First-principles data

formula, symmetry, system, method, remark, result
tetragonal Zr₂Pr₂O₅S₂, #139, at p = 7.5 GPa, GGA-PBEsol, -, volume 16 Å³/atom
monoclinic Zn₂SSe, #8, uniaxial [100] strain of +1%, GGA-PBEsol, -, "hole mass (harmonic mean over directions) 0.345 m_e; energy relative to the unstrained cell 0.501 meV/atom; uniaxial stress, positive in tension 0.843 GPa"
MnInSi, Pnma, -, HSE06, -, formation energy 0.8 eV/atom
trigonal Zr₂Nb₃CrN₆ (zirconium niobium chromium nitride), #156, without spin polarization, r²SCAN, doubtful, energy relative to the ferromagnetic start 797.5 meV per Cr atom
rhombohedral La₂MnFeO₆ (lanthanum manganese iron oxide), #148, -, GGA-PBEsol, -, formation energy -2.6 eV/atom
orthorhombic Ti-Ga compound Ti₅Ga, #65, -, r²SCAN, -, formation energy -0.2 eV/atom
Ba2IrZnSe6, Fm-3m, -, GGA-PBEsol, without LO-TO splitting, highest zone-center phonon frequency 244 cm-1
orthorhombic In₂GaS (indium gallium sulfide), #63, -2% equibiaxial strain in (010), HSE06, -, "density of states within about 0.2 eV of the Fermi level 0.281 states/eV per atom; mean in-plane stress, positive in tension -2.171 GPa"